Computed values

According to SevenNet-0 (machine-learned potential), cubic LaCuO3 (Pm-3m, cubic) has a Hill-averaged shear modulus G_H of 74.05 GPa, a Hill-averaged Young's modulus of 195.0 GPa, a C11 of 290.7 GPa, a C12 of 120.8 GPa, a C44 of 67.56 GPa and a ν (Hill average) of 0.317.
According to HSE06, CuFeBr2I2 (P1) (+2% biaxial strain in the (001) plane, other dimensions held) has a largest single-site spin moment (m_max) of 3.933 μB, a strain energy of 0.772 meV/atom and a ⟨σ_∥⟩ (tension positive) of 0.159 GPa.
According to PBEsol, tetragonal Al4SnGeTe2 (I-4, tetragonal) (+2.4% axial strain in the [110] direction) has a mean atomic volume of 28.6 Å³/atom.
At the PBEsol level, monoclinic Mg2NbN3 (C2/c, monoclinic) shows a Hill-averaged shear modulus G_H of 70.72 GPa, a Hill-averaged Young's modulus of 183.6 GPa, a ν (Hill average) of 0.298, a polycrystalline longitudinal sound velocity of 7.676 km/s and a transverse elastic wave velocity in the polycrystal of 4.120 km/s.
At the HSE06 level, FePd4Ni4 (C2/m) shows a calculated band-gap energy of 0.00 eV.
At the r2SCAN level, CsNa2VSe4 (I-42m) shows a C33 of 26.63 GPa, a C44 of 4.79 GPa, a ν (Hill average) of 0.344, a polycrystalline longitudinal sound velocity of 2.905 km/s, a transverse elastic wave velocity in the polycrystal of 1.418 km/s and an elastic Debye temperature θ_D of 149.5 K.
At the HISS level, WMo2Te6 (C2/m) (+1.2% biaxial strain in the (001) plane) (remark: doubtful: the average over energy may be far from the value at the Fermi level itself, and can even change the other way) shows a density of states within about 0.2 eV of the Fermi energy of 0.463 states/eV per atom.
According to HSE06, orthorhombic TaSnSi6C4Ge4 (Amm2, orthorhombic) has a calculated band-gap energy of 0.00 eV.
At the r2SCAN level, monoclinic BClBrI (P2_1/m, monoclinic) ((010) biaxial strain, ε = +0.5%) shows a calculated band-gap energy of 3.83 eV.
According to PET-OMat-S (machine-learned potential), triclinic Au5AsS4 (P-1, triclinic) (remark: doubtful: it relaxed to a cell whose proportions differ from the given one's by over 8%) has a lowest zone-centre optic mode frequency (negative when imaginary) of -62.53 cm-1.
According to rVV10, monoclinic SnMoS4 (Cm, monoclinic) has a mean atomic volume of 20.8 Å³/atom.
According to r2SCAN, Hg3RbK2Bi2 (P3m1) has a D_calc of 6.713 g cm⁻³, an average nearest-neighbor distance of 3.242 Å, a lattice constant a of 5.495 Å, a unit-cell edge length c of 11.20 Å and a mean distance between the mercury site and the 11 closest atoms of 3.578 Å.
At the PET-OMAD-S (machine-learned potential) level, Mg2Zn5S7 (R3m) shows a C44 of 20.14 GPa, a ν (Hill average) of 0.328, a polycrystalline longitudinal sound velocity of 5.428 km/s, a transverse elastic wave velocity in the polycrystal of 2.745 km/s and an elastic Debye temperature θ_D of 336.9 K.
According to HSE06, K3SbO4 (Imm2) (remark: doubtful: a label or description may not fit the structure that was computed) has a d_avg (K site to first-shell neighbours) of 3.035 Å.
At the BEEF-vdW level, cubic Ir7Ag (Fm-3m, cubic) shows an enthalpy of formation of 0.23 eV per atom.
According to EV93, Na2H4ScO4Cl (P4/nmm) has a mean clamped-ion dielectric constant of 2.420, an orientationally averaged refractive index in the long-wavelength limit of 1.556 and a signed birefringence (n_ε − n_ω) of -0.033.
According to EAM (force field), Fe3Pt2Ni3 (R3m) has a C44 of 45.56 GPa, a ν (Hill average) of 0.362, a polycrystalline longitudinal sound velocity of 4.166 km/s, a transverse elastic wave velocity in the polycrystal of 1.937 km/s and an elastic Debye temperature θ_D of 283.5 K.
At the r²SCAN+rVV10+SOC level, triclinic C10H22MnN4O16P4 (P-1, triclinic) (under 7.5 GPa pressure) shows a net magnetic moment μ of 0.09 Bohr magnetons per atom.
At the HSE06 level, triclinic Bi2GaSbTe6 (P1, triclinic) (remark: doubtful: the cells may differ in a second way, such as a distortion that only some of them made, so their differences needn't come from the stated change) shows a calculated band-gap energy of 0.79 eV.
At the r2SCAN level, tetragonal TaPd6Al (P4/mmm, tetragonal) (-1% axial strain in the [001] direction) shows a density of states within about 0.2 eV of the Fermi energy of 0.145 states/eV per atom, a strain energy of 0.818 meV/atom and a σ (uniaxial, tension positive) of -1.690 GPa.
According to HSE06, rhombohedral LuNi4Ga2Al (R-3m, rhombohedral) ((10-10) biaxial strain, ε = -1%) has a mean atomic volume of 13.8 Å³/atom.
At the HSEsol level, orthorhombic Li2GeO3 (Imm2, orthorhombic) shows a calculated band-gap energy of 4.65 eV. In the lab, Li2GeO3 (phase not stated) shows an optical gap of 6.0 eV (approximate value, photoluminescence).
At the rev-vdW-DF2 level, orthorhombic CrFI2 (Immm, orthorhombic) shows a D_calc of 5.239 g cm⁻³, an average nearest-neighbor distance of 2.338 Å, a lattice constant a of 3.877 Å, a cell parameter along the b axis of 3.926 Å, a unit-cell edge length c of 13.53 Å and a mean distance between the iodine site and the 2 closest atoms of 2.712 Å.
At the r2SCAN level, tetragonal Ca2CrO4 (I4/mmm, tetragonal) (opposite spins on successive (001) layers) shows a net magnetic moment μ of 0.00 Bohr magnetons per atom.